First-principles data

Formula & Symmetry & Case & Method & Result \\
\hline
tetragonal BaGa₂Te₄ & P4/nbm & - & HISS & elastic constant C44 13.51 GPa; highest Γ-point phonon frequency of the simulation cell 246.8 cm-1; Poisson's ratio (Hill) 0.253; longitudinal sound speed in the polycrystalline material 2.833 km s⁻¹; polycrystalline shear wave velocity 1.629 km s⁻¹; Debye temperature from elastic constants 164.1 K \\
orthorhombic Hf₂MgN & Cmcm & cell parameters taken from Hf₂ZnN & PET-OMat-S (machine-learned potential) & lowest zone-center optical phonon frequency (negative if imaginary) 93.21 cm-1 \\